DFT results

A Pt-for-Rh substitution in HfRh₄Zn₂Al (space group #123) (1 in 16) was studied in SevenNet-l3i5 (machine-learned potential), where its substitution energy E_sub equals -0.15 eV.
Within vdW-DF2, Te substituting for Se in a sheet of Mg2SeI2 (1 in 7) (remark: doubtful: it includes the strain energy of another functional's geometry) is found to have a substitution energy E_sub of 0.91 eV.
Within r2SCAN, a Cl-for-P substitution in Sc₂HfP₂ (space group #127) (1 in 16) is found to have a substitution energy E_sub of 1.19 eV.
An Al-for-Sn substitution in Pd₇Sn (space group #225) (1 in 4) was studied in PBEsol, where its substitution energy E_sub equals -0.39 eV.
Cu substituting for Mg in MgY2Te4 (space group I41/amd) (1 in 4) was studied in MACE-MPA-0 (machine-learned potential), where its substitution energy E_sub equals 1.72 eV.
A Pb-for-In substitution (site 3 of 3) in Sc₄In₃N₇ (space group #44) (1 in 6) was studied in TM (remark: doubtful: it includes the strain energy of another functional's geometry), where its substitution energy E_sub equals 2.40 eV.
Within PBEsol, Ga substituting for Sn in Ag4Sn2Se5 (space group C2/m) (1 in 6) is found to have a substitution energy E_sub of 0.22 eV.
A B-for-C substitution (next to 3 Hf and 3 Zr) in Hf₂Zr₃C₂N₃ (space group #160) (1 in 8) was studied in r2SCAN+SOC (remark: doubtful: it includes the strain energy of another functional's geometry), where its substitution energy E_sub equals 1.30 eV.
Within TM, a Ga-for-Sn substitution (next to 3 S and 3 Se) in Pb₃Sn₃S₄Se₂ (space group #2) (1 in 9) (remark: doubtful: it includes the strain energy of another functional's geometry) is found to have a substitution energy E_sub of 0.84 eV.
A Te-for-Bi substitution (site 2 of 2) in SrPdBi₂O₆ (space group #146) (1 in 8) was studied in PET-OMat-S+D3(BJ) (machine-learned potential), where its substitution energy E_sub equals 1.03 eV.
Within vdW-DF2, a Pt-for-Pd substitution (site 4 of 4) in YTi₂Pd₉ (space group #123) (1 in 18) (remark: doubtful: it includes the strain energy of another functional's geometry) is found to have a substitution energy E_sub of -0.34 eV.
A Nb-for-W substitution in hexagonal tungsten carbide (space group #187) (1 in 18) was studied in HSE06, where its substitution energy E_sub equals 0.04 eV.
Within LDA, an As-for-S substitution (site 3 of 7) in TaMo₃S₇Se (space group #156) (1 in 28) (remark: doubtful: it includes the strain energy of another functional's geometry) is found to have a substitution energy E_sub of 2.62 eV.
A P-for-Te substitution (site 1 of 3) in ordered HgSe₀.₅Te₀.₅ (space group #156) (1 in 9) was studied in r2SCAN, where its substitution energy E_sub equals 0.96 eV.
Within HSE06, a Ge-for-Al substitution in AgAuAl₂O₄ (space group #187) (1 in 8) is found to have a substitution energy E_sub of 5.10 eV.
Within r2SCAN+rVV10, an In-for-Al substitution (next to 12 Al) in Cu₂Al₅ (space group #166) (1 in 35) is found to have a substitution energy E_sub of 0.91 eV.